Calculated properties

amorphous Al2O3 with 7.2 OH per nm², surface O atom (bonded to H and 2 Al; donating an H bond to Cl; 2.4 Å below the adsorbate-free surface's top heavy atom) beside intact adsorbed Si(nPr)Cl3, coverage 0.90 per nm² | r2SCAN ΔSCF on r2SCAN+rVV10 geometries (remark: its lab check passed, but had no case like this; one small patch, and a learned potential made the glass; the surface is metastable, as it has a lower form; at best metastable, as a reacted form is lower; a bond of the surface opens) | O 1s core ionization energy (relative to the vacuum level of the surface with no adsorbate, calibrated using one experimental peak): 538.25 eV | O 1s core-level shift with respect to the substrate line: 2.21 eV | O 1s core-level shift excluding final-state screening, relative to the same line of the substrate: 1.64 eV | final-state (screening) contribution to the O 1s binding energy shift from the substrate line: 0.57 eV
α-cristobalite SiO2(101) surface with 4.9 single silanol groups per nm², surface O atom (bonded to H and Si, and to Ta of the adsorbate; donating an H bond to O; 0.1 Å below the adsorbate-free surface's top heavy atom) beside the adsorbed product of the step O-H* + TaCl5 → O-TaCl4* + HCl, θ = 0.61 nm⁻² | PBEsol ΔSCF on r2SCAN+rVV10 geometries (remark: its lab check passed, but had no case like this; the product may have lower forms) | O 1s core ionization energy (relative to the vacuum level of the surface with no adsorbate, calibrated using one experimental peak): 539.21 eV | O 1s core-level shift with respect to the substrate line: 1.26 eV
hydroxylated monoclinic HfO2(-111), with 2.3 terminal OH and 2.3 bridging OH per nm², surface O atom (bonded to Hf, and to Hf of the adsorbate; accepting an H bond from O; level with the adsorbate-free surface's top heavy atom) beside the adsorbed product of the step O-Hf(NMe2)3* → O-HfH(NMe2)2* + MeN=CH2 (earlier: Hf(NMe2)4 binds at O-H and loses NMe2 as HNMe2), coverage 0.76 per nm² | HSE06 ΔSCF on r2SCAN+rVV10 geometries (remark: its lab check passed, but had no case like this; the product may have lower forms) | O 1s core ionization energy (relative to the vacuum level of the surface with no adsorbate, calibrated using one experimental peak): 535.12 eV | O 1s core-level shift with respect to the substrate line: -0.08 eV